At the BLYP level, the (100) surface plane of LaRu2Si2 [I4/mmm] (4.2 Å film) shows an electron work function of 3.82 eV.
According to r²SCAN, the (111) surface of K2S [Fm-3m] (4.2 Å film) has a conduction band minimum below the vacuum level of 0.89 eV.
According to r2SCAN+D3(BJ), N substituting for O (4-fold site) in hexagonal La2O3 [P-3m1] (1 in 18) has a cell spin magnetic moment of 1 μB and a maximum spin magnetic moment on a single atom of 0.655 μB.
At the PBE+D3(BJ) level, a substitutional Cd impurity at the Li site in LiAuS [Fddd] (1 in 8) (remark: doubtful: it includes the strain energy of another functional's geometry) shows an energy of substitution of 2.80 eV.
At the LDA level, a sheet of 1T-TiSe2 [P-3m1] (1 layer) shows a formation energy of -1.09 eV/atom.
According to LDA, the (11-20) surface plane of L11 CuNi [R-3m] (8.7 Å film) has an electron work function of 4.85 eV.
According to PBE, a substitutional Al impurity at the Zn site (next to 2 S and 2 Se) in Zn3S2Se [Imm2] (1 in 15) (remark: doubtful: it includes the strain energy of another functional's geometry) has an energy of substitution of 0.92 eV.
According to PBE, the (010) surface plane of NbWSi4 [Cmmm] (4.0 Å film) has an electron work function of 4.42 eV.
At the PBE level, the (010) surface plane of TiGeO4 [Cmmm] (13.0 Å film) shows an IP of 7.75 eV.
At the PBEsol level, the (0001) surface plane of EuCd2As2 [P-3m1] (7.1 Å film) shows a net magnetic moment μ of 1.40 μB per atom.
According to PBE, Cs4SnPb3I12 [Pm] has an average electron effective mass of 0.58 m0.
According to r2SCAN+D3(BJ), a neutral S vacancy (site 1 of 7) in W2Mo2S7Te [P3m1] (36-atom cell) has a mean outward relaxation of the nearest neighbours around the defect of 0.005 Å and a maximum host-atom displacement of 0.095 Å.
At the PET-OMat-S (machine-learned potential) level, a neutral Sr vacancy defect in SrZn2P2 [P-3m1] (30-atom cell, from the pure elements) shows an E_form of 3.96 eV.
At the rev-vdW-DF2 level, ordered Zn0.75Cd0.25Cl2 [R-3m] shows an average electron effective mass of 0.35 m0.
At the r²SCAN level, a substitutional Sn impurity at the Al site in AlInGa2O6 [R3] (1 in 4) shows a theoretical maximum gap around the Fermi energy of 2.889 eV and a theoretical E_gap (HOMO-LUMO) of 0.000 eV.
According to mBJ, BaAgAs [P63/mmc] has a theoretical maximum gap around the Fermi energy of 0.603 eV and a theoretical E_gap (HOMO-LUMO) of 0.603 eV.
At the LAK level, a substitutional P impurity at the C site (next to 6 Ta) in Zr3Ta4C7 [C2/m] (4.76% P) shows a density of states within about 0.4 eV of the Fermi energy of 0.268 states/eV per atom.
According to PBE, a neutral In vacancy (site 1 of 2) in InGa2N3 [P3m1] (36-atom cell) has a mean outward relaxation of the nearest neighbours around the defect of 0.071 Å and a maximum host-atom displacement of 0.088 Å.
At the LDA level, the (11-20) surface plane of Si5CGe4 [R3m] (3.8 Å film) shows a conduction band minimum below the vacuum level of 4.56 eV.
According to PBEsol, a neutral C vacancy defect in Ti2HfCN2 [P-3m1] (24-atom cell) has a density of states within about 0.4 eV of the Fermi energy of 0.322 states/eV per atom.
At the PET-MAD-S 1.6 (machine-learned potential) level, the (110) surface plane of HgTe [F-43m] (11.5 Å film) shows a specific surface energy of 0.19 J/m^2.
According to r²SCAN, OsPt4 [R-3m] has a lattice constant a of 2.768 Å and a c lattice constant of 33.92 Å.
At the r2SCAN+D3(BJ) level, a nanosheet of skippenite (Bi2Se2Te) [R-3m] (1 layer) shows a conduction band minimum below the vacuum level of 4.68 eV.
According to HSE06@PBE, a nanosheet of HfPtS4 [P2/m] (2 layers) (remark: doubtful: the cells may differ in a second way, such as a distortion that only some of them made, so their differences needn't come from the stated change) has a theoretical minimum direct band gap of 2.101 eV.